crystal  case  functional  remark  domain wall energy [mJ/m²]  energy barrier for collective wall migration by one step (O remains in its cation tetrahedron) [mJ/m²]
the 180° domain wall on (010) in polar orthorhombic (Pca21) HfO2  with the tetragonal pattern reversed and the polar layers shifted by half a cell, at -1% biaxial strain across the polar axis  DFT-PBEsol  not checked against measurements; the cell's two walls differ  322  388.1